Simulation summary

| Crystal | Symmetry | System | Method | Remark | EA [eV] |
|---|---|---|---|---|---|
| triclinic HHgI | P1 | ultrathin sheet, 2 layers | rMGGAC | - | 3.81 |
| hexagonal In2SeTe | P6_3mc | ultrathin sheet, 2 layers | HSE06+D3 | doubtful | 4.56 |
| monoclinic MoSe6VW | Cm | ultrathin sheet, 1 layer | HSE06+D3(BJ) | - | 5.01 |
| AsBa2MgSb | - | (100)-oriented film, about 10 Å thick (on the ordered crystal's own axes) | LDA | - | 3.05 |
| LiBaP | P-6m2 | (11-20) surface, 8.7 Å film | HSE06 | - | 1.77 |
| (10-10) trigonal BiKS2 surface | P-3m1 | 10.5 Å film | HSE06 | - | 3.19 |
| (10-11) trigonal Eu2O2S surface | P-3m1 | 8.9 Å film | HSE06 | doubtful | 1.63 |
| (11-20) trigonal Br6Cs2IrLi surface | P-3m1 | 7.4 Å film | HSE06 | - | 2.75 |
| (101) tetragonal MgS surface | P4_2/mnm | 10.5 Å film | vdW-DF-cx | - | 3.21 |
| InGaBP3 | Cm | (010) surface, 5.5 Å film | HSE06 | - | 4.68 |
| (11-20) rhombohedral H2HfTe surface | R3m | 7.1 Å film | LDA | - | 4.18 |
| (100) tetragonal BClN2Zr surface | I-4m2 | 5.9 Å film | LDA | - | 4.71 |
| (010) monoclinic Cd3O2S surface | Cc | 11.3 Å film | AM05 | - | 5.03 |
| (100) orthorhombic Ga5PSb4 surface | Imm2 | 8.5 Å film | sX-LDA | - | 4.07 |
| (110) monoclinic LaS3Y surface | P2_1/m | 10.6 Å film | TASK | - | 3.61 |
| (10-11) trigonal O6Os2Sr surface | P-31m | 10.2 Å film | HSE06 | - | 4.49 |